DFT results

Q: What does HSE06 give for Pd3Mg in Fmmm?
A: The theoretical band gap is 0.00 eV.